Relaxed structures from a DFT study of these cases:
- an O vacancy with 2 N in place of 2 O beside it near the interface of amorphous Al2O3 on monolayer MoS2
- an O vacancy near the interface of amorphous Al2O3 on monolayer MoS2

They can include metastable forms and reference structures, such as a clean host or a free molecule. Learned potentials proposed many of the starting structures, and made any amorphous part.

A periodic cell (Al60H8Mo16N2O91S32, charge +1, net moment 1 μB), relaxed in r2SCAN+rVV10:
209
Lattice="12.6898 0 0 0 10.9897 0 0 0 19.6064" pbc="T T T"
S 4.436 1.112 1.516
S 7.616 1.119 1.518
S 10.791 1.124 1.536
S 2.863 3.878 1.516
S 6.03 3.868 1.503
S 9.209 3.87 1.519
S 12.372 3.881 1.532
S 1.266 6.632 1.527
S 4.441 6.619 1.505
S 7.62 6.609 1.514
S 10.788 6.622 1.534
S 2.851 9.363 1.534
S 6.022 9.361 1.515
S 9.206 9.366 1.518
S 1.275 1.104 1.579
S 12.366 9.35 1.571
Mo 2.869 0.199 3.099
Mo 6.025 0.203 3.075
Mo 9.198 0.205 3.082
Mo 12.362 0.204 3.107
Mo 1.282 2.969 3.084
Mo 4.449 2.952 3.067
Mo 7.615 2.96 3.07
Mo 10.789 2.959 3.09
Mo 2.859 5.712 3.069
Mo 6.021 5.695 3.065
Mo 9.208 5.695 3.083
Mo 12.381 5.713 3.091
Mo 1.272 8.445 3.102
Mo 4.446 8.441 3.08
Mo 10.773 8.445 3.1
Mo 7.613 8.452 3.061
S 1.265 1.138 4.633
S 4.451 1.127 4.638
S 7.608 1.129 4.629
S 2.874 3.887 4.622
S 6.025 3.868 4.627
S 9.196 3.867 4.641
S 12.39 3.879 4.635
S 1.28 6.616 4.65
S 4.445 6.611 4.634
S 7.607 6.617 4.611
S 6.032 9.361 4.632
S 9.176 9.363 4.635
S 10.774 1.132 4.651
S 10.784 6.612 4.659
S 2.868 9.352 4.654
S 12.364 9.359 4.659
H 1.876 10.913 6.568
H 7.98 7.179 6.693
H 8.559 1.515 6.891
H 3.032 2.497 7.341
O 11.145 3.562 7.277
O 2.067 2.839 7.371
O 2.081 0.134 7.487
O 10.491 9.349 7.513
O 9.089 1.555 7.695
O 8.149 7.281 7.657
O 12.139 0.791 7.791
O 4.543 2.263 7.764
Al 10.815 2.03 7.938
N 0.823 5.572 7.909
O 0.657 9.006 7.89
O 6.557 4.755 8.006
O 3.835 5.058 7.996
Al 1.088 1.547 8.211
Al 2.177 4.42 8.25
Al 11.936 10.019 8.207
Al 12.14 4.476 8.348
Al 9.563 8.185 8.255
Al 5.155 3.804 8.379
Al 0.915 7.291 8.431
O 2.698 7.822 8.422
O 4.362 10.109 8.434
Al 2.408 9.623 8.496
Al 6.937 6.273 8.646
O 5.494 7.37 8.608
Al 4.983 0.831 8.674
Al 3.896 6.621 8.787
O 6.645 1.25 9.118
O 0.214 2.972 9.196
Al 8.393 1.56 9.396
Al 5.337 8.953 9.396
O 2.027 1.344 9.692
O 10.401 2.051 9.71
N 9.898 7.425 9.825
O 11.32 4.839 9.883
O 2.518 4.058 9.987
O 0.018 7.466 9.971
O 11.809 10.078 9.994
O 9.088 0.073 10.127
O 5.117 3.623 10.181
O 1.935 9.894 10.244
O 7.423 6.35 10.34
O 6.712 9.492 10.279
O 4.612 0.81 10.459
O 3.6 6.356 10.524
Al 1.504 2.789 10.571
O 7.812 2.695 10.662
Al 11.515 3.15 10.712
Al 11.363 6.428 10.703
Al 10.82 0.379 10.763
Al 2.899 0.406 10.945
Al 5.998 2.107 10.858
O 4.429 8.791 10.899
Al 0.366 9.002 10.908
Al 3.837 4.649 11.098
Al 8.008 10.233 11.198
O 12.183 1.389 11.351
Al 8.728 7.3 11.4
Al 3.244 7.726 11.644
O 0.338 3.491 11.771
Al 6.635 5.766 11.805
Al 5.392 10.121 11.81
O 9.002 8.97 11.909
O 6.811 0.33 12.033
O 10.021 6.285 12.031
O 2.344 1.899 12.071
Al 8.596 3.271 12.096
O 10.337 3.576 12.071
O 1.567 8.079 12.087
O 12.364 5.89 12.229
O 5.108 5.149 12.321
O 11.875 8.642 12.33
O 3.696 10.605 12.412
O 10.311 0.009 12.495
O 5.622 2.455 12.625
O 2.671 4.559 12.589
O 7.476 4.47 12.703
Al 0.458 1.797 12.817
O 7.53 6.951 12.775
Al 0.789 4.638 13.074
Al 10.711 5.048 13.08
Al 0.256 7.351 13.118
Al 10.401 9.321 13.149
O 8.539 1.968 13.243
O 5.974 9.172 13.216
O 3.798 7.304 13.325
O 1.131 0.235 13.632
Al 2.958 2.885 13.6
Al 10.063 1.243 13.703
Al 6.817 1.416 13.653
Al 5.838 3.988 13.709
Al 2.871 0.002 13.857
Al 3.173 5.764 14.017
O 11.754 1.735 14.062
O 1.229 3.049 14.096
Al 7.871 5.883 14.147
O 1.353 6.061 14.12
Al 4.681 8.555 14.209
O 11.955 4.532 14.288
O 9.405 4.963 14.313
O 4.076 4.059 14.492
O 9.211 8.805 14.522
O 11.884 7.334 14.638
O 3.449 1.464 14.654
O 6.692 0.077 14.831
O 6.598 2.786 14.845
O 6.308 5.421 14.828
Al 7.251 9.308 14.806
O 11.447 9.929 14.802
O 3.414 9.672 14.914
Al 0.009 0.15 14.998
O 9.538 0.612 15.219
Al 12.354 3.01 15.367
O 5.79 8.41 15.541
Al 12.499 5.832 15.657
O 3.41 6.049 15.822
O 8.215 6.73 15.756
Al 9.86 7.331 15.796
Al 9.669 4.532 16.049
Al 12.313 8.557 15.951
O 0.915 9.806 16.044
Al 9.77 9.996 16.061
O 0.276 1.455 16.203
O 10.566 3.002 16.226
Al 4.168 4.506 16.272
Al 3.819 1.605 16.408
O 10.766 5.872 16.391
O 0.432 4.301 16.458
Al 2.619 9.703 16.493
O 7.996 9.802 16.471
Al 6.769 2.93 16.609
Al 6.842 5.685 16.629
O 0.727 7.188 16.611
Al 6.809 0.2 16.674
Al 9.604 1.585 16.686
O 3.096 3.18 16.828
O 8.093 4.304 16.792
O 10.687 8.559 16.754
O 5.473 1.492 16.895
O 7.91 1.618 17.149
O 5.656 4.266 17.075
Al 2.394 6.796 17.116
O 2.74 0.372 17.204
Al 5.32 8.257 17.232
O 3.385 8.327 17.321
O 10.312 0.181 17.49
Al 1.712 4.005 17.61
Al 1.087 0.972 17.668
O 6.077 6.83 17.717
O 5.684 9.978 17.713
H 11.121 0.031 18.025
O 2.373 5.463 18.207
H 5.132 10.445 18.35
O 1.202 2.556 18.547
O 0.046 10.91 18.526
H 0.624 2.662 19.316
H 0.201 10.328 19.274

A periodic cell (Al60H8Mo16N2O91S32, charge +1, net moment 1 μB), relaxed in r2SCAN+rVV10:
209
Lattice="12.6898 0 0 0 10.9897 0 0 0 19.6064" pbc="T T T"
S 3.831 1.57 1.532
S 7.004 1.57 1.546
S 2.237 4.315 1.549
S 5.42 4.314 1.538
S 8.589 4.316 1.545
S 11.765 4.316 1.538
S 0.656 7.062 1.518
S 3.842 7.054 1.528
S 7.005 7.059 1.55
S 10.163 7.07 1.545
S 2.253 9.808 1.534
S 5.423 9.811 1.54
S 8.587 9.81 1.549
S 0.629 1.575 1.619
S 10.17 1.569 1.552
S 11.722 9.805 1.561
Mo 11.745 0.642 3.12
Mo 2.252 0.653 3.096
Mo 5.413 0.654 3.099
Mo 8.584 0.651 3.107
Mo 0.655 3.422 3.128
Mo 3.832 3.399 3.096
Mo 7.003 3.402 3.105
Mo 10.18 3.41 3.104
Mo 5.414 6.139 3.101
Mo 8.592 6.141 3.106
Mo 2.246 6.155 3.087
Mo 11.764 6.153 3.084
Mo 0.646 8.89 3.078
Mo 3.841 8.883 3.088
Mo 7.004 8.898 3.103
Mo 10.164 8.892 3.121
S 3.828 1.566 4.649
S 0.658 7.069 4.643
S 2.241 9.786 4.615
S 0.656 1.568 4.668
S 6.996 1.571 4.665
S 10.175 1.578 4.659
S 2.255 4.34 4.657
S 5.412 4.309 4.661
S 8.592 4.313 4.669
S 11.76 4.348 4.652
S 3.828 7.059 4.654
S 7.001 7.062 4.654
S 10.182 7.055 4.666
S 5.411 9.81 4.656
S 8.579 9.812 4.674
S 11.769 9.798 4.662
H 1.992 10.745 6.56
H 7.966 7.245 6.724
H 8.68 1.514 6.929
H 3.18 2.366 7.329
O 11.295 3.421 7.289
O 2.218 2.713 7.352
O 2.203 0.014 7.47
O 10.599 9.234 7.529
O 9.217 1.443 7.723
O 8.254 7.184 7.657
O 12.266 0.66 7.796
O 4.698 2.138 7.755
N 0.968 5.442 7.896
O 0.782 8.879 7.871
Al 10.951 1.898 7.959
O 6.707 4.624 7.996
O 3.984 4.935 7.976
Al 1.227 1.423 8.198
Al 2.328 4.293 8.231
Al 12.06 9.888 8.207
Al 9.693 8.044 8.253
Al 5.304 3.679 8.37
Al 12.293 4.34 8.353
Al 1.052 7.165 8.413
O 2.833 7.702 8.407
O 4.505 9.993 8.416
Al 2.54 9.505 8.485
Al 7.071 6.142 8.646
O 5.634 7.245 8.581
Al 5.13 0.711 8.672
Al 4.036 6.499 8.767
O 6.791 1.127 9.126
O 0.369 2.838 9.194
Al 8.534 1.429 9.418
Al 5.491 8.833 9.365
O 2.182 1.213 9.673
O 10.556 1.916 9.73
N 10.046 7.261 9.81
O 11.479 4.699 9.891
O 2.676 3.922 9.964
O 0.166 7.331 9.961
O 11.952 9.939 9.997
O 9.239 10.935 10.14
O 5.276 3.501 10.175
O 2.075 9.765 10.23
O 7.56 6.213 10.34
O 6.87 9.36 10.252
O 4.757 0.691 10.453
O 3.756 6.222 10.503
Al 1.667 2.655 10.563
O 7.962 2.567 10.675
Al 11.677 3.011 10.722
Al 11.522 6.29 10.704
Al 10.974 0.245 10.77
Al 3.047 0.272 10.93
Al 6.145 1.98 10.861
O 4.585 8.665 10.86
Al 0.514 8.864 10.902
Al 3.994 4.514 11.081
Al 8.155 10.09 11.192
O 12.341 1.247 11.358
Al 8.882 7.152 11.394
Al 3.402 7.605 11.607
O 0.502 3.351 11.771
Al 6.783 5.625 11.815
Al 5.543 9.98 11.794
O 9.156 8.827 11.897
O 6.958 0.194 12.022
O 10.186 6.152 12.035
O 2.49 1.746 12.063
Al 8.756 3.138 12.106
O 10.501 3.438 12.082
O 1.728 7.948 12.064
O 12.531 5.747 12.232
O 5.251 5.015 12.336
O 12.037 8.489 12.33
O 3.845 10.45 12.382
O 10.478 10.848 12.505
O 5.77 2.323 12.629
O 2.845 4.387 12.561
O 7.633 4.333 12.705
Al 0.633 1.652 12.815
O 7.693 6.812 12.773
Al 0.975 4.493 13.073
Al 10.888 4.913 13.081
Al 0.448 7.202 13.111
Al 10.561 9.164 13.132
O 8.703 1.821 13.241
O 6.138 9.035 13.199
O 3.98 7.175 13.255
O 1.295 0.081 13.642
Al 6.974 1.277 13.646
Al 3.138 2.743 13.607
Al 10.229 1.104 13.702
Al 5.976 3.85 13.744
Al 3.037 10.83 13.833
Al 3.412 5.611 13.955
O 11.923 1.59 14.065
O 1.4 2.9 14.097
Al 8.044 5.736 14.137
O 1.568 5.907 14.096
Al 4.857 8.383 14.19
O 12.136 4.396 14.295
O 9.578 4.818 14.309
O 4.216 3.933 14.525
O 9.398 8.645 14.518
O 3.651 1.295 14.608
O 12.113 7.191 14.643
O 6.759 2.635 14.845
O 6.486 5.283 14.814
Al 7.429 9.168 14.794
O 11.624 9.781 14.82
O 6.882 10.923 14.825
O 3.571 9.496 14.881
Al 0.171 0.016 15.003
O 9.724 0.476 15.226
Al 12.518 2.867 15.366
O 5.974 8.278 15.526
Al 12.668 5.684 15.66
O 3.702 6.043 15.699
O 8.376 6.578 15.76
Al 10.004 7.197 15.826
Al 9.821 4.396 16.049
Al 12.495 8.407 15.951
Al 9.973 9.858 16.049
O 1.083 9.668 16.097
O 0.45 1.315 16.208
O 10.734 2.872 16.226
Al 4.029 1.442 16.355
Al 4.217 4.45 16.41
O 10.93 5.738 16.384
O 0.589 4.156 16.481
Al 2.811 9.556 16.469
O 8.198 9.657 16.459
Al 6.916 2.784 16.609
Al 6.978 5.526 16.609
O 0.93 7.019 16.631
Al 7.009 0.053 16.672
Al 9.783 1.451 16.691
O 3.242 2.959 16.756
O 8.242 4.157 16.788
O 10.872 8.412 16.762
O 5.665 1.331 16.893
O 5.785 4.12 17.05
Al 2.638 6.675 16.987
O 2.955 0.209 17.16
O 8.091 1.479 17.153
Al 5.51 8.117 17.216
O 3.576 8.2 17.319
O 10.53 0.051 17.48
Al 1.308 0.795 17.633
Al 1.898 3.78 17.56
O 6.231 6.675 17.705
O 5.901 9.822 17.717
O 2.857 5.19 17.888
H 11.29 10.892 18.072
H 5.355 10.28 18.365
O 1.437 2.366 18.532
O 0.331 10.811 18.659
H 0.556 9.951 19.015
H 0.992 2.334 19.401

A periodic cell (Al60H8Mo16N2O91S32, charge +2), relaxed in r2SCAN+rVV10:
209
Lattice="12.6898 0 0 0 10.9897 0 0 0 19.6064" pbc="T T T"
S 0.685 7.014 1.543
S 0.663 1.527 1.642
S 3.855 1.527 1.562
S 7.029 1.527 1.568
S 10.2 1.523 1.573
S 2.267 4.266 1.585
S 5.442 4.268 1.565
S 8.616 4.27 1.568
S 11.795 4.268 1.564
S 3.866 7.008 1.551
S 7.03 7.014 1.566
S 10.192 7.023 1.565
S 2.277 9.761 1.56
S 5.447 9.768 1.561
S 8.615 9.768 1.565
S 11.756 9.758 1.581
Mo 2.277 0.603 3.123
Mo 5.439 0.609 3.121
Mo 8.61 0.607 3.124
Mo 11.774 0.592 3.139
Mo 3.859 3.354 3.131
Mo 7.029 3.36 3.126
Mo 10.206 3.364 3.127
Mo 2.272 6.108 3.112
Mo 5.44 6.097 3.12
Mo 8.617 6.099 3.122
Mo 11.79 6.106 3.108
Mo 0.673 8.841 3.104
Mo 3.869 8.836 3.109
Mo 10.19 8.847 3.136
Mo 7.03 8.854 3.116
Mo 0.683 3.374 3.159
S 2.272 9.734 4.637
S 0.682 1.515 4.688
S 3.857 1.516 4.672
S 7.024 1.527 4.682
S 10.201 1.529 4.673
S 2.279 4.299 4.68
S 5.444 4.27 4.682
S 8.616 4.272 4.685
S 11.784 4.3 4.666
S 0.684 7.018 4.661
S 3.86 7.016 4.674
S 7.028 7.022 4.667
S 10.203 7.013 4.681
S 11.789 9.748 4.678
S 5.443 9.763 4.673
S 8.605 9.767 4.686
H 1.954 10.731 6.575
H 7.949 7.32 6.743
H 8.659 1.516 6.937
H 3.191 2.365 7.332
O 2.223 2.711 7.345
O 11.298 3.413 7.266
O 2.203 0.018 7.468
O 10.598 9.229 7.52
O 9.208 1.451 7.722
O 4.693 2.143 7.75
O 8.241 7.227 7.669
O 12.264 0.663 7.786
N 0.962 5.446 7.901
O 0.78 8.894 7.855
Al 10.944 1.893 7.954
O 6.699 4.642 7.988
O 3.976 4.942 7.979
Al 1.227 1.423 8.199
Al 2.338 4.276 8.24
Al 12.053 9.893 8.206
Al 9.693 8.06 8.292
Al 5.306 3.686 8.371
Al 12.271 4.327 8.353
Al 1.051 7.196 8.404
O 2.826 7.706 8.396
O 4.495 9.995 8.431
Al 2.553 9.517 8.494
Al 7.072 6.16 8.642
O 5.625 7.256 8.591
Al 5.125 0.716 8.678
Al 4.032 6.507 8.777
O 6.784 1.139 9.124
O 0.374 2.848 9.177
Al 8.527 1.438 9.422
Al 5.481 8.835 9.391
O 2.183 1.222 9.674
O 10.556 1.926 9.723
N 10.048 7.272 9.826
O 11.479 4.701 9.885
O 0.165 7.329 9.947
O 2.656 3.942 9.974
O 11.957 9.951 9.992
O 9.235 10.945 10.139
O 5.253 3.499 10.17
O 2.074 9.772 10.233
O 7.552 6.231 10.334
O 6.857 9.375 10.272
O 4.754 0.694 10.458
O 3.738 6.235 10.509
Al 1.656 2.659 10.566
O 7.955 2.577 10.677
Al 11.664 3.018 10.731
Al 11.492 6.305 10.694
Al 10.973 0.25 10.771
Al 3.045 0.28 10.94
Al 6.139 1.988 10.861
O 4.574 8.667 10.891
Al 0.513 8.87 10.903
Al 3.986 4.533 11.091
Al 8.152 10.105 11.2
O 12.344 1.258 11.351
Al 8.888 7.168 11.378
Al 3.396 7.599 11.641
O 0.492 3.364 11.764
Al 6.788 5.65 11.809
Al 5.54 9.993 11.81
O 9.156 8.84 11.904
O 6.957 0.204 12.035
O 10.169 6.149 12.033
O 2.491 1.767 12.061
Al 8.746 3.146 12.111
O 10.49 3.444 12.082
O 1.716 7.946 12.07
O 12.512 5.76 12.22
O 5.261 5.027 12.31
O 12.029 8.508 12.322
O 3.844 10.476 12.404
O 10.472 10.868 12.502
O 5.771 2.333 12.625
O 2.826 4.428 12.577
O 7.629 4.351 12.71
Al 0.622 1.664 12.819
O 7.693 6.831 12.771
Al 0.947 4.508 13.068
Al 10.871 4.921 13.083
Al 0.41 7.216 13.107
Al 10.563 9.188 13.144
O 6.126 9.045 13.214
O 8.695 1.836 13.253
O 3.953 7.173 13.316
O 1.294 0.103 13.649
Al 3.123 2.756 13.591
Al 10.222 1.117 13.708
Al 6.967 1.288 13.655
Al 5.997 3.866 13.706
Al 3.035 10.861 13.856
Al 3.331 5.634 14.01
O 11.918 1.603 14.064
O 1.393 2.919 14.088
Al 8.032 5.761 14.144
O 1.512 5.932 14.11
Al 4.84 8.416 14.207
O 12.119 4.403 14.287
O 9.567 4.839 14.315
O 4.238 3.939 14.478
O 9.38 8.684 14.521
O 3.626 1.336 14.641
O 12.044 7.202 14.632
O 6.752 2.66 14.845
O 6.467 5.3 14.83
Al 7.415 9.179 14.81
O 11.633 9.789 14.798
O 6.863 10.937 14.835
O 3.553 9.523 14.902
Al 0.16 0.04 15.004
O 9.725 0.481 15.233
Al 12.522 2.888 15.369
O 5.951 8.284 15.541
Al 12.668 5.703 15.654
O 3.576 5.925 15.816
O 8.38 6.609 15.755
Al 10.029 7.2 15.797
Al 12.479 8.431 15.934
Al 9.837 4.407 16.049
O 1.055 9.711 16.143
Al 9.94 9.864 16.062
O 0.44 1.336 16.208
O 10.737 2.88 16.226
Al 4.348 4.384 16.254
Al 4.001 1.486 16.395
O 10.936 5.745 16.393
O 0.606 4.174 16.456
Al 2.79 9.57 16.491
O 8.171 9.675 16.477
Al 6.941 2.804 16.609
Al 7.011 5.56 16.63
O 0.901 7.071 16.596
Al 6.985 0.073 16.679
Al 9.781 1.465 16.692
O 3.277 3.063 16.808
O 8.262 4.179 16.792
O 10.859 8.433 16.755
O 5.65 1.365 16.9
O 5.827 4.142 17.076
Al 2.563 6.665 17.112
O 2.938 0.239 17.179
O 8.088 1.492 17.153
Al 5.49 8.131 17.233
O 3.554 8.199 17.328
O 10.513 0.066 17.496
Al 1.279 0.814 17.64
Al 1.887 3.869 17.606
O 6.249 6.705 17.722
O 5.867 9.847 17.722
H 11.266 10.931 18.098
O 2.526 5.339 18.212
H 5.285 10.322 18.326
O 1.421 2.394 18.521
O 0.355 10.843 18.739
H 0.431 9.889 18.789
H 1.002 2.378 19.398

A periodic cell (Al60H8Mo16N2O91S32, charge +2), relaxed in r2SCAN+rVV10:
209
Lattice="12.6898 0 0 0 10.9897 0 0 0 19.6064" pbc="T T T"
S 3.646 1.67 1.542
S 6.816 1.668 1.543
S 5.231 4.415 1.542
S 8.398 4.417 1.543
S 11.579 4.418 1.542
S 0.471 7.168 1.536
S 3.65 7.157 1.543
S 6.813 7.162 1.547
S 9.974 7.172 1.548
S 0.443 1.677 1.619
S 9.987 1.666 1.552
S 2.049 4.419 1.56
S 2.068 9.903 1.561
S 5.232 9.905 1.551
S 8.398 9.905 1.552
S 11.543 9.905 1.571
Mo 8.395 0.75 3.101
Mo 11.561 0.741 3.126
Mo 2.063 0.756 3.104
Mo 5.229 0.752 3.1
Mo 0.464 3.522 3.137
Mo 3.647 3.501 3.104
Mo 6.816 3.5 3.102
Mo 9.989 3.512 3.101
Mo 5.231 6.242 3.103
Mo 8.394 6.245 3.102
Mo 2.058 6.254 3.103
Mo 11.572 6.254 3.089
Mo 0.456 8.991 3.1
Mo 3.656 8.982 3.104
Mo 6.816 8.99 3.109
Mo 9.974 8.993 3.123
S 3.651 1.665 4.647
S 9.982 1.681 4.647
S 11.562 4.449 4.645
S 2.055 9.893 4.627
S 0.471 1.668 4.674
S 6.812 1.669 4.661
S 2.066 4.435 4.663
S 5.234 4.411 4.66
S 8.399 4.415 4.661
S 0.466 7.162 4.652
S 3.649 7.156 4.664
S 6.812 7.158 4.665
S 9.981 7.153 4.662
S 5.231 9.911 4.663
S 8.39 9.913 4.674
S 11.569 9.898 4.678
H 2.226 10.728 6.593
H 8.768 1.255 6.929
H 8.934 6.653 7.021
O 11.41 3.326 7.185
H 3.263 2.284 7.353
O 2.298 2.634 7.373
O 2.391 10.962 7.522
O 9.31 1.348 7.714
O 12.323 0.566 7.816
O 4.783 2.067 7.753
N 1.058 5.402 7.848
Al 11.03 1.839 7.939
O 8.564 6.902 7.878
O 0.868 8.868 7.856
O 6.819 4.465 7.977
O 4.076 4.875 7.986
O 10.538 9.087 7.969
Al 1.272 1.346 8.203
Al 2.423 4.232 8.216
Al 12.363 4.279 8.256
Al 1.183 7.158 8.316
O 2.969 7.644 8.288
Al 12.086 9.784 8.294
Al 5.386 3.602 8.386
O 4.799 9.884 8.418
Al 2.734 9.434 8.463
O 5.815 7.12 8.55
Al 5.258 0.641 8.654
Al 7.232 5.956 8.666
Al 4.189 6.467 8.727
Al 9.372 8.212 8.861
O 6.915 1.018 9.123
O 0.415 2.827 9.152
Al 5.926 8.741 9.269
Al 8.665 1.423 9.428
O 7.726 8.926 9.555
O 2.082 1.122 9.744
O 10.583 2.014 9.678
O 11.57 4.75 9.782
O 0.376 7.318 9.91
O 2.715 3.886 9.955
O 12.194 9.969 10.089
O 5.34 3.478 10.203
O 2.373 9.615 10.228
O 9.434 10.95 10.184
N 10.114 7.165 10.259
O 4.751 0.76 10.396
O 7.617 6.047 10.386
O 3.871 6.259 10.48
Al 1.661 2.642 10.564
Al 11.765 6.31 10.583
O 8.008 2.51 10.681
Al 11.669 3.071 10.706
Al 11.108 0.191 10.858
Al 3.11 0.28 10.912
Al 6.227 1.899 10.852
O 5.076 8.644 10.854
Al 0.679 8.827 10.921
Al 8.279 9.947 10.977
Al 4.014 4.497 11.067
O 12.328 1.341 11.399
Al 3.562 7.723 11.532
O 6.975 10.902 11.644
O 0.516 3.424 11.73
Al 8.868 7.049 11.68
Al 6.709 5.585 11.807
O 9.214 8.787 11.923
O 10.466 3.599 11.994
Al 5.537 9.967 11.993
O 2.514 1.739 12.074
Al 8.767 3.113 12.119
O 1.833 7.921 12.061
O 12.353 5.796 12.232
O 12.13 8.479 12.329
O 5.216 4.929 12.388
O 3.831 10.376 12.363
O 2.849 4.366 12.542
O 10.61 10.79 12.568
O 5.965 2.178 12.661
O 7.646 4.329 12.679
O 7.438 6.845 12.775
Al 0.652 1.662 12.854
O 9.816 6.302 13.006
Al 0.966 4.489 13.078
Al 0.485 7.189 13.113
O 8.76 1.718 13.19
Al 10.803 4.864 13.249
O 4.079 7.201 13.188
Al 10.653 9.12 13.193
O 6.147 9.111 13.376
Al 3.145 2.736 13.62
O 1.317 0.076 13.655
Al 10.273 1.031 13.759
Al 7.101 1.351 13.824
Al 6.047 3.853 13.793
Al 3.487 5.608 13.849
Al 3.054 10.791 13.848
Al 8.211 5.691 14.04
O 1.597 5.926 14.006
O 11.938 1.607 14.106
O 1.412 2.898 14.093
O 12.176 4.396 14.312
Al 4.9 8.299 14.295
O 9.503 4.341 14.421
O 4.262 3.898 14.513
O 3.69 1.264 14.598
O 9.415 8.729 14.556
O 12.15 7.201 14.666
O 6.596 5.276 14.804
O 11.69 9.765 14.843
O 6.845 2.682 14.934
Al 7.466 9.177 14.866
O 3.592 9.457 14.897
O 6.973 10.953 14.885
Al 0.221 0.006 15.042
O 9.773 0.479 15.309
Al 12.52 2.859 15.431
O 3.749 6.064 15.61
O 6.029 8.268 15.617
Al 0.001 5.676 15.685
O 8.503 6.514 15.684
Al 10.106 7.176 15.722
Al 12.546 8.407 15.976
Al 9.823 4.331 16.148
Al 9.984 9.834 16.12
O 0.507 1.31 16.231
O 1.132 9.67 16.151
O 10.963 5.693 16.33
Al 4.081 1.435 16.353
O 10.818 2.848 16.4
Al 4.248 4.457 16.375
O 0.64 4.158 16.492
Al 2.867 9.547 16.505
O 8.216 9.656 16.542
Al 7.058 5.539 16.583
O 0.988 7.004 16.621
Al 6.963 2.817 16.713
O 3.28 2.943 16.728
Al 7.055 0.064 16.757
Al 9.84 1.43 16.794
O 10.911 8.375 16.758
O 5.708 1.34 16.928
Al 2.706 6.674 16.935
O 5.803 4.15 17.041
O 8.268 4.167 16.953
O 3.015 0.204 17.181
O 8.137 1.483 17.235
Al 5.592 8.113 17.305
O 3.638 8.182 17.339
Al 1.961 3.772 17.55
O 10.557 0.001 17.563
Al 1.368 0.793 17.659
O 6.353 6.674 17.735
O 2.949 5.181 17.814
O 5.939 9.833 17.8
H 11.345 10.86 18.122
H 5.355 10.294 18.414
O 1.508 2.372 18.555
O 0.381 10.832 18.705
H 0.583 9.94 18.991
H 0.976 2.374 19.372
